Relaxed structures from a DFT study of interstitial F near the interface of Si4O5N2 on Si(001)

They can include metastable forms and reference structures, such as a clean host or a free molecule. Learned potentials proposed many of the starting structures, and made any amorphous part.

A periodic cell (FH6N22O54Si154, charge -1), relaxed in r2SCAN:
237
Lattice="11.5491 0 0 0 11.5491 0 -0.5436 -0.5228 28.8671" pbc="T T T"
O 3.13 11.33 0.088
O 10.897 7.244 0.167
O 0.305 11.397 0.288
Si 4.776 11.52 0.344
Si 4.428 7.5 0.409
Si 10.214 11.431 0.51
Si 9.24 3.818 0.569
Si 5.242 3.181 0.723
Si 2.232 3.563 0.664
Si 9.459 7.45 1.01
Si 2.211 7.667 1.02
Si 1.782 11.39 1.045
O 5.817 4.609 1.304
O 5.552 7.17 1.538
Si 9.513 1.801 1.848
Si 1.836 5.565 2.014
Si 9.536 9.579 1.97
Si 5.448 1.426 2.188
Si 1.842 1.839 2.229
Si 9.356 5.521 2.238
Si 5.562 10.398 2.313
Si 5.645 5.771 2.41
Si 1.814 9.5 2.367
Si 7.556 1.785 3.316
Si 7.55 9.6 3.32
Si 11.349 1.879 3.397
Si 11.418 5.58 3.408
Si 11.337 9.496 3.513
Si 3.63 5.613 3.581
Si 3.766 9.59 3.619
Si 3.673 1.769 3.657
Si 7.562 5.683 3.694
Si 11.355 -0.069 4.791
Si 7.56 3.651 4.839
Si 11.375 7.532 4.807
Si 7.591 7.706 4.834
Si 7.572 11.46 4.768
Si 3.703 3.718 4.943
Si 11.395 3.727 4.855
Si 3.71 7.591 4.874
Si 3.642 11.433 5.013
Si 1.679 -0.088 6.241
Si 5.658 -0.108 6.19
Si 9.459 -0.08 6.183
Si 5.657 3.7 6.244
Si 9.471 3.73 6.227
Si 1.751 7.593 6.192
Si 5.655 7.598 6.205
Si 9.484 7.601 6.221
Si 1.753 3.721 6.252
Si 1.734 1.805 7.61
Si 5.632 1.773 7.587
Si 9.478 1.804 7.591
Si 1.757 5.674 7.582
Si 5.658 5.661 7.564
Si 9.465 5.669 7.583
Si 1.711 9.52 7.551
Si 5.624 9.524 7.563
Si 9.486 9.544 7.558
Si 3.689 1.772 8.921
Si 7.544 1.78 8.943
Si 3.708 5.664 8.924
Si -0.164 9.534 8.948
Si 3.656 9.527 8.879
Si 7.551 9.521 8.918
Si -0.163 1.795 8.974
Si -0.163 5.669 8.96
Si 7.551 5.66 8.955
Si 3.667 -0.141 10.294
Si 7.535 -0.133 10.33
Si -0.156 3.718 10.306
Si 3.694 3.699 10.261
Si 7.529 3.705 10.274
Si -0.154 7.622 10.299
Si 3.669 7.626 10.262
Si 7.544 7.612 10.287
Si -0.148 -0.124 10.35
Si 1.786 3.675 11.647
Si 5.606 3.707 11.631
Si 9.446 3.666 11.617
Si 9.472 7.631 11.638
Si 5.593 7.684 11.615
Si 1.785 -0.144 11.714
Si 5.574 -0.137 11.668
Si 9.466 -0.13 11.695
Si 1.765 7.587 11.674
Si 9.484 5.634 12.844
Si 5.543 5.717 12.851
Si 5.569 1.78 13.022
Si 1.766 5.606 12.969
Si 1.762 1.78 13.079
Si 9.449 1.785 13.062
Si 1.818 9.484 13.097
Si 5.623 9.545 13.117
Si 9.457 9.516 13.083
Si 7.52 5.789 14.047
Si -0.209 5.455 14.248
Si 3.703 5.689 14.317
Si -0.178 1.725 14.446
Si 7.485 1.741 14.387
Si -0.145 9.438 14.406
Si 3.687 1.83 14.452
Si 3.724 9.475 14.54
Si 7.563 9.64 14.52
Si 7.327 3.872 15.292
Si -0.124 7.379 15.529
Si 7.528 7.564 15.595
Si -0.185 -0.222 15.818
Si 3.741 -0.088 15.827
Si -0.263 3.628 15.833
Si 3.618 3.823 15.758
Si 3.736 7.488 15.883
Si 7.624 -0.003 16.061
Si 9.068 3.867 16.747
Si 5.628 4.454 16.814
Si 9.486 7.095 16.773
Si 1.683 6.89 16.929
Si 1.748 0.182 17.031
Si 5.779 6.807 16.95
H 1.735 1.68 17.056
Si 1.699 4.385 17.06
Si 5.585 -0.039 17.316
N 9.288 5.438 17.405
Si 9.676 -0.035 17.483
O 8.311 2.772 17.789
O 1.358 7.847 18.235
O 5.37 10.112 18.217
N 5.656 1.347 18.433
O 6.048 3.958 18.362
N 9.767 7.637 18.417
O 10.233 1.119 18.545
O 1.963 3.715 18.545
O 6.274 6.982 18.511
O 9.46 10.238 18.469
Si 6.909 2.601 18.616
Si 9.697 6.008 18.941
Si 1.841 -0.058 19.364
Si 9.375 8.935 19.425
O 11.129 5.443 19.452
N 3.56 -0.106 19.61
O 3.408 8.665 19.559
Si 4.425 9.936 19.553
Si 1.8 8.371 19.692
Si 4.539 1.321 19.786
Si 7.131 7.052 19.887
Si 10.862 1.316 20.046
N 1.038 1.482 19.955
Si 1.91 3.037 20.02
N 7.79 8.656 20.021
O 7.414 2.302 20.116
N 8.475 5.906 20.11
N 1.181 9.987 20.061
N 3.474 2.526 20.547
O 1.347 7.097 20.683
O 7.542 -0.315 20.827
Si 0.434 5.695 20.818
O 10.362 9.017 20.763
O 5.399 9.695 20.82
O 10.597 -0.015 20.915
O 10.149 2.491 20.913
H 6.135 6.818 20.932
O 1.313 4.287 20.97
Si 7.003 9.728 21.083
Si 7.04 1.177 21.248
Si -0.112 10.183 21.185
N 5.358 1.173 21.347
Si 9 5.623 21.718
N 10.729 5.852 22.019
H 2.9 0.509 22.055
Si 3.852 1.623 22.052
O 8.613 4.135 22.22
Si 9.253 2.657 22.282
O 7.996 1.636 22.469
O 8.085 6.675 22.534
O 7.296 9.242 22.611
O 0.518 10.345 22.675
Si 7.215 7.779 23.314
O 5.631 7.378 23.356
O 3.844 2.096 23.608
O 10.178 2.437 23.581
H 1.138 4.593 23.731
Si 10.933 6.12 23.716
O 10.794 7.702 24.084
Si 0.998 10.855 24.168
O 2.507 -0.101 24.335
N 0.819 5.383 24.279
O 3.217 8.04 24.299
H 7.034 4.349 24.373
O 9.613 5.496 24.446
O 0.055 0.53 24.634
Si 4.694 7.467 24.675
Si 3.576 1.021 24.848
N 7.83 7.707 24.906
Si 10.48 1.639 24.957
N 0.879 9.438 25.115
O 4.971 0.265 25.162
N 7.085 4.934 25.195
Si 8.368 6.052 25.327
O 4.582 5.998 25.382
Si 10.906 8.714 25.357
Si 2.18 8.417 25.51
O 9.803 9.882 25.458
O 9.195 0.877 25.57
N 5.366 8.574 25.802
Si 1.32 5.456 25.933
N 7.271 10.498 25.922
O 10.967 2.732 26.029
Si 7.05 8.791 26.007
O 3.091 1.843 26.148
Si 5.708 5.125 26.199
O 1.784 6.986 26.154
Si 8.877 10.982 26.231
O 2.419 4.325 26.29
Si 5.934 -0.078 26.442
N 5.087 3.632 26.749
O 10.885 7.873 26.73
O 2.934 9.235 26.659
N 8.851 6.136 26.949
O 6.573 1.29 27.017
Si 3.402 3.229 26.99
N -0.014 5.211 27.002
Si 4.459 9.133 27.134
Si -0.412 3.583 27.392
Si 10.448 6.47 27.433
O 6.262 6.01 27.467
O 7.445 8.367 27.527
N 5.004 10.666 27.658
Si 6.096 2.634 27.804
O 9.131 11.004 27.836
Si 7.608 6.788 27.962
O 0.724 2.82 28.231
F 3.722 5.721 28.289
O 7.441 3.342 28.386
O 9.895 3.61 28.392
O 4.534 8.147 28.397
H 1.129 7.334 28.528
N 3.206 2.95 28.707

A periodic cell (FH6N22O54Si154, charge -1), relaxed in r2SCAN:
237
Lattice="11.5491 0 0 0 11.5491 0 -0.5436 -0.5228 28.8671" pbc="T T T"
O 10.922 7.222 0.132
O 3.311 11.349 0.35
O 0.417 11.394 0.331
Si 9.303 3.834 0.537
Si 2.263 4.035 0.488
Si 10.327 11.438 0.514
O 5.137 6.043 0.625
Si 4.947 11.263 0.639
Si 4.548 7.551 0.702
Si 5.151 3.243 0.795
Si 9.496 7.432 0.991
Si 2.255 7.697 1.128
Si 1.864 11.496 1.169
Si 9.591 1.809 1.822
O 5.556 8.084 1.876
Si 5.438 5.207 2.035
Si 9.585 9.577 1.954
Si 1.876 2.052 2.123
Si 5.488 1.462 2.158
Si 9.393 5.508 2.223
Si 1.758 5.658 2.204
Si 5.543 9.68 2.3
Si 1.838 9.562 2.436
Si 7.597 1.735 3.26
Si 11.427 1.896 3.384
Si 7.384 5.595 3.399
Si 7.638 9.66 3.382
Si 11.359 5.593 3.52
Si 11.35 9.498 3.541
Si 3.658 1.752 3.606
Si 3.667 5.593 3.569
Si 3.712 9.614 3.78
Si 7.503 3.657 4.74
Si 7.504 7.613 4.695
Si 7.599 -0.054 4.815
Si 11.364 -0.05 4.785
Si 3.709 3.689 4.931
Si 11.372 3.7 4.886
Si 11.34 7.548 4.854
Si 3.72 7.553 4.904
Si 3.657 -0.047 5.069
Si 5.675 -0.094 6.227
Si 9.484 -0.077 6.201
Si 1.751 3.698 6.247
Si 5.652 3.685 6.226
Si 9.411 3.708 6.182
Si 1.742 7.557 6.2
Si 5.661 7.584 6.2
Si 9.393 7.565 6.16
Si 1.672 -0.092 6.256
Si 9.419 5.647 7.548
Si 1.711 9.499 7.542
Si 9.437 9.51 7.525
Si 1.726 1.797 7.622
Si 5.642 1.785 7.609
Si 9.448 1.808 7.592
Si 1.749 5.646 7.584
Si 5.657 5.644 7.557
Si 5.632 9.511 7.561
Si 3.685 1.767 8.925
Si 3.704 5.649 8.918
Si 11.357 5.648 8.93
Si 3.655 9.514 8.872
Si 7.54 9.518 8.929
Si 11.358 9.503 8.909
Si 7.539 1.776 8.969
Si 11.367 1.794 8.968
Si 7.537 5.647 8.959
Si 3.663 -0.154 10.288
Si -0.174 -0.147 10.319
Si 7.524 -0.141 10.342
Si -0.174 3.712 10.3
Si 3.688 3.692 10.263
Si 7.524 3.701 10.289
Si -0.173 7.603 10.276
Si 3.664 7.613 10.255
Si 7.534 7.601 10.287
Si 1.774 3.671 11.637
Si 5.598 3.699 11.636
Si 9.44 3.659 11.625
Si 9.465 7.62 11.634
Si 5.584 7.674 11.614
Si 1.766 -0.159 11.69
Si 5.562 -0.148 11.673
Si 9.46 -0.142 11.694
Si 1.75 7.573 11.655
Si 9.482 5.628 12.848
Si 5.537 5.709 12.852
Si 5.561 1.771 13.023
Si 1.757 5.599 12.963
Si 1.747 1.767 13.061
Si 9.445 1.775 13.062
Si 1.804 9.473 13.082
Si 5.614 9.534 13.117
Si 9.45 9.505 13.081
Si 7.515 5.785 14.046
Si -0.212 5.446 14.25
Si 3.694 5.682 14.312
Si -0.183 1.717 14.444
Si 7.479 1.732 14.384
Si 3.672 1.822 14.441
Si -0.151 9.427 14.403
Si 3.711 9.466 14.53
Si 7.556 9.632 14.519
Si 7.325 3.866 15.286
Si -0.128 7.369 15.529
Si 7.526 7.557 15.595
Si -0.189 -0.23 15.813
Si 3.732 -0.094 15.818
Si -0.264 3.619 15.838
Si 3.61 3.815 15.751
Si 3.731 7.48 15.876
Si 7.62 -0.009 16.059
Si 9.064 3.86 16.745
Si 5.622 4.45 16.802
Si 9.483 7.085 16.775
Si 5.775 6.803 16.949
Si 1.681 6.88 16.926
Si 1.744 0.18 17.025
H 1.728 1.679 17.043
Si 1.701 4.374 17.069
Si 5.577 -0.041 17.309
N 9.278 5.429 17.408
Si 9.675 -0.043 17.481
O 8.303 2.76 17.779
O 1.363 7.847 18.224
O 5.363 10.109 18.207
O 6.042 3.956 18.349
N 5.646 1.346 18.425
N 9.767 7.628 18.416
O 10.236 1.106 18.546
O 6.272 6.974 18.509
O 9.463 10.226 18.46
Si 6.9 2.598 18.606
O 1.983 3.707 18.552
Si 9.69 5.999 18.946
Si 1.84 -0.059 19.357
O 11.125 5.432 19.446
Si 9.378 8.928 19.421
Si 4.425 9.934 19.548
N 3.557 -0.109 19.607
O 3.412 8.661 19.557
Si 1.802 8.369 19.682
Si 4.536 1.316 19.788
Si 7.127 7.052 19.888
Si 10.865 1.311 20.048
N 1.042 1.481 19.952
Si 1.918 3.033 20.032
N 7.791 8.655 20.014
N 1.18 9.984 20.042
O 7.402 2.31 20.108
N 8.47 5.909 20.118
N 3.48 2.517 20.572
O 1.349 7.094 20.669
O 7.558 -0.312 20.801
Si 0.43 5.697 20.81
O 10.366 9.015 20.757
O 5.406 9.699 20.81
O 10.614 -0.017 20.929
O 10.139 2.491 20.894
H 6.127 6.824 20.932
O 1.315 4.291 20.97
Si 7.011 9.735 21.071
Si 7.045 1.174 21.233
Si -0.101 10.173 21.181
N 5.365 1.143 21.335
Si 8.998 5.639 21.73
N 10.73 5.875 22.009
H 2.889 0.504 22.067
Si 3.875 1.588 22.071
O 8.618 4.145 22.22
Si 9.25 2.662 22.268
O 7.991 1.642 22.455
O 8.073 6.693 22.542
O 7.311 9.268 22.604
O 0.56 10.304 22.66
Si 7.216 7.814 23.324
O 5.627 7.436 23.37
O 3.96 1.998 23.642
O 10.18 2.423 23.554
H 1.295 4.799 23.646
Si 10.947 6.165 23.703
O 10.766 7.748 24.054
Si 1.029 10.83 24.152
O 2.54 -0.134 24.34
H 7.069 4.363 24.326
N 0.859 5.479 24.254
O 9.627 5.531 24.426
O 3.221 8.07 24.352
O 0.063 0.5 24.569
Si 4.704 7.504 24.703
Si 3.606 0.969 24.901
Si 10.51 1.62 24.919
N 7.824 7.743 24.919
N 0.885 9.439 25.13
N 7.102 4.946 25.15
Si 8.374 6.077 25.307
Si 10.901 8.734 25.343
O 4.95 0.211 25.387
O 4.602 6.015 25.37
O 9.794 9.899 25.44
O 9.22 0.893 25.578
Si 2.192 8.445 25.573
N 5.371 8.608 25.841
Si 1.352 5.484 25.92
O -0.48 2.699 25.96
Si 7.053 8.818 26.049
N 7.283 10.535 26.041
O 3.062 1.85 26.128
O 2.461 4.324 26.169
Si 5.731 5.124 26.161
O 1.828 7.006 26.229
Si 8.91 11.001 26.254
Si 5.938 -0.099 26.659
O 10.886 7.889 26.712
O 2.946 9.336 26.68
N 5.102 3.644 26.755
Si 3.405 3.234 26.949
N -0.06 5.213 26.877
N 8.856 6.151 26.926
Si 4.447 9.085 27.201
O 6.494 1.291 27.287
Si -0.427 3.59 27.302
O 6.289 6.009 27.415
Si 10.457 6.472 27.389
O 7.447 8.362 27.563
O 9.25 11.016 27.842
Si 6.06 2.738 27.93
Si 7.622 6.773 27.95
N 5.091 10.536 27.886
O 9.786 3.552 28.18
O 0.652 2.909 28.267
O 4.384 7.879 28.255
O 7.379 3.452 28.534
F 1.997 5.018 28.556
N 3.197 2.895 28.657
H 1.154 7.433 28.657

A periodic cell (FH6N22O54Si154, charge -1), relaxed in r2SCAN:
237
Lattice="11.5491 0 0 0 11.5491 0 -0.5436 -0.5228 28.8671" pbc="T T T"
Si 4.64 7.462 0.111
O 11.01 7.323 0.212
O 0.422 11.333 0.295
O 3.335 11.365 0.333
Si 9.304 3.875 0.545
Si 10.331 11.43 0.5
Si 4.984 11.202 0.57
Si 2.175 3.526 0.699
Si 5.185 3.184 0.82
F 5.444 5.791 0.817
Si 2.431 7.436 0.933
Si 9.577 7.513 1.054
Si 1.879 11.293 1.11
O 5.729 7.957 1.331
Si 9.59 1.8 1.8
Si 5.64 9.445 2.023
Si 9.638 9.604 2.015
Si 5.497 1.365 2.124
Si 1.834 5.476 2.051
Si 1.85 1.758 2.245
Si 9.434 5.529 2.216
Si 5.561 5.004 2.27
Si 1.906 9.295 2.274
Si 7.602 1.661 3.241
Si 7.624 9.537 3.326
Si 11.374 1.814 3.419
Si 11.443 5.525 3.443
Si 3.669 5.487 3.55
Si 7.499 5.517 3.501
Si 11.457 9.413 3.495
Si 3.726 1.645 3.623
Si 3.817 9.425 3.581
Si 7.547 7.553 4.723
Si 7.562 3.548 4.774
Si 11.401 7.467 4.813
Si 7.595 11.384 4.761
Si 11.424 11.392 4.775
Si 3.732 3.596 4.933
Si 11.414 3.656 4.865
Si 3.744 7.461 4.861
Si 3.709 11.303 4.957
Si 9.455 7.485 6.144
Si 9.502 11.36 6.147
Si 1.779 3.622 6.246
Si 5.683 3.609 6.224
Si 9.468 3.627 6.191
Si 1.781 7.486 6.182
Si 5.676 7.502 6.186
Si 1.747 11.358 6.212
Si 5.688 11.358 6.189
Si 9.454 5.576 7.543
Si 1.743 9.425 7.531
Si 5.648 9.432 7.547
Si 9.473 9.429 7.511
Si 1.776 1.702 7.592
Si 5.656 1.694 7.581
Si 9.491 1.702 7.558
Si 1.781 5.578 7.574
Si 5.679 5.572 7.553
Si -0.143 1.704 8.939
Si 3.715 1.703 8.919
Si 7.568 1.699 8.932
Si -0.161 5.584 8.924
Si 3.728 5.588 8.917
Si 7.563 5.586 8.949
Si -0.161 9.44 8.9
Si 7.564 9.444 8.909
Si 3.678 9.453 8.869
Si -0.147 3.635 10.273
Si 3.71 3.632 10.257
Si 7.546 3.63 10.264
Si -0.151 7.544 10.27
Si 7.553 7.54 10.282
Si 3.684 7.556 10.254
Si -0.148 11.337 10.317
Si 3.683 11.337 10.287
Si 7.546 11.343 10.323
Si 1.79 3.618 11.629
Si 5.622 3.647 11.625
Si 9.463 3.602 11.605
Si 5.602 7.626 11.613
Si 9.484 7.573 11.63
Si 1.785 -0.208 11.692
Si 5.586 -0.195 11.667
Si 9.478 -0.192 11.685
Si 1.767 7.527 11.655
Si 9.498 5.576 12.834
Si 5.551 5.659 12.846
Si 5.577 1.728 13.02
Si 1.765 5.551 12.957
Si 1.759 1.724 13.062
Si 9.456 1.728 13.056
Si 1.816 9.43 13.086
Si 5.629 9.492 13.118
Si 9.463 9.463 13.082
Si 7.532 5.746 14.036
Si -0.204 5.415 14.252
Si 3.701 5.645 14.306
Si -0.174 1.69 14.443
Si 7.49 1.701 14.388
Si 3.684 1.789 14.441
Si -0.141 9.398 14.41
Si 3.722 9.439 14.534
Si 7.567 9.603 14.523
Si 7.333 3.839 15.289
Si -0.123 7.34 15.538
Si 7.538 7.521 15.585
Si -0.181 -0.25 15.815
Si 3.737 -0.119 15.828
Si -0.269 3.595 15.842
Si 3.606 3.787 15.752
Si 3.733 7.451 15.869
Si 7.615 -0.031 16.073
Si 9.059 3.845 16.767
Si 5.617 4.436 16.792
Si 9.486 7.062 16.786
Si 5.778 6.788 16.94
Si 1.686 6.861 16.94
Si 1.747 0.173 17.034
H 1.737 1.673 17.025
Si 1.693 4.359 17.073
Si 5.567 -0.051 17.341
N 9.278 5.412 17.433
Si 9.678 -0.038 17.478
O 8.28 2.749 17.789
O 1.383 7.819 18.246
O 5.332 10.106 18.24
O 6.023 3.955 18.342
N 5.629 1.342 18.449
N 9.753 7.629 18.418
O 10.227 1.135 18.52
O 6.264 6.982 18.497
O 9.478 10.231 18.455
Si 6.878 2.601 18.621
O 1.95 3.715 18.565
Si 9.663 6.007 18.975
Si 1.822 -0.048 19.373
Si 9.365 8.937 19.421
O 11.087 5.447 19.505
N 3.536 -0.1 19.641
O 3.39 8.669 19.615
Si 4.405 9.941 19.595
Si 1.779 8.368 19.712
Si 4.513 1.328 19.817
Si 7.098 7.087 19.892
Si 10.832 1.337 20.039
N 1.013 1.492 19.961
N 7.769 8.689 19.997
N 1.147 9.991 20.032
O 7.373 2.353 20.128
Si 1.886 3.05 20.05
N 8.434 5.946 20.134
N 3.454 2.542 20.573
O 1.3 7.11 20.708
O 7.524 -0.264 20.763
O 10.346 9.026 20.763
O 5.403 9.721 20.845
O 10.544 -0.009 20.872
O 10.116 2.511 20.906
Si 0.385 5.707 20.876
H 6.089 6.875 20.928
O 1.277 4.297 20.995
Si 7.015 9.777 21.072
Si 7.022 1.208 21.248
Si -0.137 10.211 21.162
N 5.342 1.188 21.368
Si 8.943 5.674 21.756
H 2.891 0.552 22.098
Si 3.851 1.657 22.094
N 10.673 5.875 22.073
O 8.549 4.172 22.2
Si 9.212 2.707 22.275
O 7.986 1.65 22.464
O 8.048 6.754 22.558
O 7.392 9.35 22.596
O 0.536 10.455 22.617
O 5.646 7.604 23.334
Si 7.244 7.911 23.351
O 3.88 2.136 23.647
O 10.134 2.532 23.579
H 1.01 4.607 23.822
Si 10.829 6.148 23.785
O 10.712 7.732 24.145
Si 0.975 10.959 24.126
O 3.225 8.21 24.219
N 0.753 5.453 24.314
O 2.472 0.022 24.355
O 9.476 5.548 24.494
O 0.01 0.616 24.574
Si 4.685 7.602 24.64
H 6.645 4.66 24.679
Si 3.556 1.109 24.918
Si 10.478 1.744 24.95
N 7.816 7.847 24.955
N 0.819 9.524 25.023
O 4.553 6.121 25.241
O 4.932 0.351 25.324
Si 8.259 6.142 25.436
Si 2.169 8.576 25.411
Si 10.874 8.799 25.363
O 9.775 9.976 25.449
N 6.895 5.157 25.526
O 9.221 0.998 25.644
Si 1.341 5.593 25.939
N 5.34 8.666 25.86
O -0.489 2.844 25.967
N 7.261 10.648 25.997
O 1.792 7.145 26.083
Si 7.025 8.923 26.064
O 3.06 1.958 26.197
Si 8.891 -0.469 26.253
O 2.373 4.402 26.312
O 2.903 9.598 26.416
Si 5.944 0.064 26.585
Si 5.387 5.49 26.576
O 10.935 8.023 26.782
N 5.038 3.774 26.875
Si 3.373 3.343 27.048
N 0.008 5.324 27.018
N 8.899 6.314 27.006
Si 4.343 9.342 27.068
O 6.538 1.442 27.193
Si -0.392 3.681 27.345
Si 10.502 6.603 27.459
O 4.048 6.063 27.617
O 7.484 8.551 27.588
O 9.225 -0.499 27.85
O 6.356 6.224 27.751
N 5.057 10.741 27.787
Si 6.06 2.841 27.899
Si 7.717 6.991 28.054
O 9.824 3.617 28.229
O 0.667 2.881 28.263
O 4.009 8.47 28.361
H 1.23 7.131 28.505
O 7.374 3.507 28.578
N 3.163 3.009 28.781

A periodic cell (FH6N22O54Si154, charge +1), relaxed in r2SCAN:
237
Lattice="11.5491 0 0 0 11.5491 0 -0.5436 -0.5228 28.8671" pbc="T T T"
O 10.933 7.233 0.163
O 3.3 11.339 0.333
O 0.405 11.364 0.309
Si 2.243 3.171 0.389
Si 10.304 11.421 0.49
Si 9.338 3.823 0.572
O 5.01 6.02 0.588
Si 4.55 7.569 0.648
Si 4.952 11.244 0.613
Si 5.245 3.275 0.797
F 1.724 4.757 0.968
Si 9.486 7.443 0.987
Si 2.268 7.788 1.046
Si 1.847 11.376 1.132
Si 9.548 1.783 1.813
O 5.555 8.062 1.831
Si 9.558 9.58 1.943
Si 5.413 5.241 2.017
Si 5.512 1.456 2.119
Si 9.33 5.526 2.217
Si 1.836 1.839 2.256
Si 1.718 5.94 2.333
Si 5.544 9.659 2.28
Si 1.816 9.534 2.473
Si 7.586 1.728 3.276
Si 11.328 1.903 3.407
Si 7.343 5.619 3.41
Si 7.622 9.659 3.385
Si 11.278 5.633 3.532
Si 11.307 9.502 3.539
Si 3.729 1.756 3.616
Si 3.666 5.59 3.579
Si 3.724 9.601 3.767
Si 7.48 3.666 4.735
Si 7.482 7.624 4.708
Si 7.581 -0.059 4.823
Si 11.354 -0.053 4.799
Si 3.686 3.692 4.947
Si 11.366 3.727 4.888
Si 3.698 7.562 4.923
Si 11.315 7.577 4.885
Si 3.649 -0.059 5.063
Si 5.662 -0.093 6.235
Si 9.466 -0.073 6.208
Si 5.641 3.689 6.233
Si 9.392 3.722 6.178
Si 1.722 7.562 6.218
Si 5.646 7.583 6.215
Si 9.364 7.569 6.181
Si 1.667 -0.086 6.258
Si 1.733 3.7 6.262
Si 9.425 9.517 7.536
Si 1.714 1.797 7.632
Si 5.624 1.789 7.614
Si 9.438 1.819 7.59
Si 1.736 5.649 7.597
Si 5.643 5.645 7.568
Si 9.406 5.649 7.559
Si 1.702 9.508 7.552
Si 5.611 9.514 7.57
Si 3.674 1.772 8.935
Si 11.344 5.649 8.94
Si 3.692 5.651 8.929
Si 3.642 9.519 8.885
Si 7.525 9.523 8.934
Si 11.347 9.508 8.916
Si 7.527 1.783 8.968
Si 11.352 1.798 8.972
Si 7.524 5.647 8.968
Si -0.184 -0.142 10.326
Si 3.653 -0.148 10.298
Si 7.513 -0.135 10.344
Si -0.182 3.713 10.308
Si 3.679 3.695 10.273
Si 7.514 3.703 10.297
Si -0.18 7.605 10.28
Si 3.655 7.615 10.262
Si 7.524 7.604 10.29
Si 1.766 3.673 11.646
Si 5.589 3.702 11.645
Si 9.432 3.661 11.632
Si 9.457 7.622 11.635
Si 5.576 7.677 11.618
Si 1.757 -0.156 11.697
Si 5.555 -0.142 11.68
Si 9.449 -0.139 11.697
Si 1.743 7.573 11.66
Si 9.476 5.631 12.851
Si 5.53 5.714 12.858
Si 5.555 1.774 13.031
Si 1.751 5.602 12.97
Si 1.742 1.768 13.068
Si 9.439 1.776 13.067
Si 1.8 9.473 13.083
Si 5.609 9.536 13.12
Si 9.443 9.505 13.081
Si 7.51 5.79 14.05
Si -0.217 5.448 14.255
Si 3.688 5.686 14.319
Si -0.187 1.716 14.448
Si 7.476 1.735 14.389
Si 3.667 1.821 14.449
Si -0.155 9.424 14.398
Si 3.707 9.465 14.534
Si 7.552 9.63 14.519
Si 7.323 3.87 15.288
Si -0.129 7.373 15.532
Si 7.523 7.558 15.603
Si -0.187 -0.237 15.806
Si 3.729 -0.098 15.822
Si -0.266 3.62 15.838
Si 3.607 3.818 15.753
Si 3.728 7.483 15.886
Si 7.62 -0.013 16.055
Si 9.067 3.863 16.745
Si 5.62 4.45 16.806
Si 9.484 7.089 16.78
Si 1.677 6.889 16.937
Si 1.741 0.168 17.03
H 1.723 1.667 17.047
Si 5.774 6.802 16.959
Si 1.698 4.381 17.068
Si 5.582 -0.051 17.306
N 9.288 5.431 17.41
Si 9.677 -0.052 17.469
O 8.306 2.757 17.77
O 1.356 7.851 18.238
O 5.371 10.102 18.209
O 6.044 3.95 18.348
N 5.652 1.341 18.413
N 9.777 7.63 18.42
O 10.25 1.108 18.511
O 1.979 3.709 18.547
O 6.278 6.963 18.518
O 9.462 10.229 18.461
Si 6.905 2.593 18.598
Si 9.708 6 18.946
Si 1.845 -0.064 19.365
Si 9.383 8.931 19.425
O 11.142 5.435 19.452
Si 4.431 9.928 19.55
N 3.563 -0.114 19.603
O 3.414 8.659 19.558
Si 1.806 8.371 19.696
Si 4.543 1.31 19.772
N 1.048 1.481 19.946
Si 7.14 7.042 19.891
Si 10.87 1.319 20.014
Si 1.927 3.03 20.023
N 7.798 8.645 20.019
O 7.409 2.3 20.098
N 8.493 5.906 20.124
N 1.189 9.986 20.076
N 3.49 2.515 20.555
O 1.363 7.092 20.683
O 7.564 -0.325 20.806
O 10.135 2.507 20.845
Si 0.456 5.689 20.809
O 10.364 9.026 20.768
O 5.41 9.688 20.816
O 10.602 -0.002 20.902
H 6.154 6.808 20.947
O 1.336 4.285 20.973
Si 7.014 9.724 21.071
Si 7.049 1.163 21.221
Si -0.113 10.196 21.186
N 5.37 1.135 21.323
Si 9.027 5.624 21.726
Si 3.884 1.592 22.046
N 10.762 5.851 22.025
H 2.89 0.516 22.07
Si 9.257 2.648 22.224
O 8.642 4.138 22.235
O 7.996 1.639 22.441
O 8.118 6.668 22.57
O 7.32 9.25 22.608
O 0.501 10.376 22.691
Si 7.243 7.794 23.315
O 5.655 7.401 23.368
O 10.217 2.365 23.485
O 3.978 2.012 23.621
H 1.335 4.777 23.706
Si 10.98 6.143 23.708
O 10.806 7.728 24.06
Si 1.008 10.871 24.173
O 2.531 -0.112 24.346
H 7.085 4.378 24.315
N 0.883 5.452 24.311
O 3.233 8.059 24.342
O 9.682 5.511 24.469
O 0.088 0.546 24.696
Si 4.719 7.492 24.682
Si 3.607 0.993 24.868
Si 10.466 1.636 24.895
N 7.85 7.725 24.923
N 0.886 9.455 25.132
N 7.133 4.937 25.157
Si 8.411 6.064 25.307
Si 10.917 8.718 25.343
O 4.935 0.232 25.401
O 4.621 6.01 25.378
O 9.185 0.877 25.535
Si 2.204 8.475 25.548
O 9.8 9.875 25.456
N 5.389 8.602 25.816
O 10.842 2.822 25.918
Si 1.379 5.524 25.96
Si 7.072 8.805 26.031
N 7.282 10.523 26.032
O 3.058 1.922 26.073
Si 5.764 5.134 26.154
O 1.838 7.05 26.247
Si 8.907 10.993 26.228
O 2.519 4.443 26.372
Si 5.943 -0.104 26.641
O 10.903 7.853 26.71
O 2.964 9.368 26.653
N 5.144 3.647 26.765
Si 3.462 3.249 26.927
N 8.888 6.108 26.944
N 0.049 5.197 27.023
Si 4.461 9.093 27.157
O 6.499 1.272 27.298
Si -0.386 3.553 27.301
O 6.308 5.992 27.438
Si 10.482 6.452 27.421
O 7.466 8.35 27.548
O 9.245 11.038 27.824
Si 6.142 2.746 27.899
Si 7.647 6.767 27.939
N 5.099 10.528 27.876
O 0.766 2.596 27.957
O 4.383 7.876 28.205
O 7.532 3.415 28.395
O 10.046 3.553 28.45
N 3.248 2.862 28.64
H 1.116 7.397 28.583
